Simulation summary

Compound  Symmetry  Case  Functional  Remark  Surface energy [J/m²]
Ta4MoVC6(110)  C2/m  8.8 Å film  PET-OMAD-S (machine-learned potential)  -  2.40
Sc6AsS5(010)  C2/m  16.5 Å film  SevenNet-0 (machine-learned potential)  -  0.87
Nb2Ni2GeSi(010)  Pmc21  14.2 Å film  OFR2  doubtful: it includes the strain energy of another functional's geometry  2.46
CoAl5(10-10)  P-3m1  12.1 Å film  hybrid DFT (HSE06)  doubtful: it includes the strain energy of another functional's geometry  1.04
Ba4SbBr5  C2/m  (110) surface, 19.0 Å film  PET-OMAD-S (machine-learned potential)  -  0.29
ThS2(111)  Fm-3m  11.4 Å film  SevenNet-l3i5 (machine-learned potential)  -  0.40
La6AlSb2(10-10)  P-62m  14.7 Å film  HSE12  doubtful: it includes the strain energy of another functional's geometry  0.71
HfZrZn4(100)  Immm  4.3 Å film  PET-OMAD-S (machine-learned potential)  -  1.59
K2HgSeTe  P21/m  (010) surface, 9.1 Å film  MACE-MPA-0 (machine-learned potential)  -  0.27
VCrFe2  F-43m  (110) surface, 6.0 Å film  DFT (r2SCAN)  doubtful: it includes the strain energy of another functional's geometry  2.80
Sc6NiGa5(010)  Cmmm  13.9 Å film  DFT-PBEsol  -  1.30
Pt6Ni5Zn  Immm  (001) surface, 11.4 Å film  PET-OMat-S (machine-learned potential)  -  2.08